Computed values

We ran PBE+U on rhombohedral Sr₃AgVO₆ (strontium silver vanadium oxide) (R-3c) and found that its formation energy is -2.59 eV/atom.
We ran DFT (PBE) on rhombohedral Au-Zn compound AuZn₃ (R-3m) (using the AuAg₃ cell parameters) and found that its mean distance to the nearest neighbour is 2.924 Å and its mean distance from the Zn site to its 12 nearest neighbours is 2.932 Å.